Simulation summary

Crystal & Symmetry & Case & Method & Remark & Surface energy per unit area [J/m2] \\
\hline
Co2ZnGa4Ge & Pm & (010) surface, no spin & r2SCAN+rVV10 & - & 1.4 \\
BaPbSe2 & P21/c & (001) surface & r2SCAN & - & 0.3 \\
NdOs4P12 & Im-3 & (110) surface & r2SCAN & - & 1.7 \\
AgIr(SO4)2 & C2/m & (001) surface & r2SCAN & - & 0.4 \\
ScSiSb & P4/nmm & (110) surface & r2SCAN & - & 0.8 \\
BeZnSn2As4 & I-4 & (100) surface & r2SCAN & - & 0.8 \\
MgHfZr4N6 & Cmmm & (010) surface & r2SCAN & - & 1.6 \\
BiOS & I4/mmm & (001) slab & r2SCAN+rVV10 & may be polar & 0.7 \\
A15 Mo$_{3}$Ga & - & (210) slab & r2SCAN & - & 2.9 \\
SrSnAs$_{2}$ & C2/c & (001) slab & r2SCAN+rVV10 & - & 0.7 \\
VAs$_{2}$ (vanadium diarsenide) & I4/mcm & (110) slab & r2SCAN & - & 0.8 \\
Th4Ge3Bi & I4/mmm & (001) surface & r2SCAN+rVV10 & - & 1.0 \\
In4TiO8 & R3 & (40-41) surface & r2SCAN & - & 1.0 \\
Ti$_{6}$Sn$_{2}$O & P$\bar{3}$m1 & (20$\bar{2}$1) slab & r2SCAN & - & 1.5 \\
MnHfO$_{3}$ & R3c & (01$\bar{1}$5) slab & r2SCAN+U & may be polar & 1.6 \\
WN$_{2}$ (tungsten dinitride) & P6$_{4}$22 & (10$\bar{1}$2) slab & r2SCAN & may be polar & 1.4 \\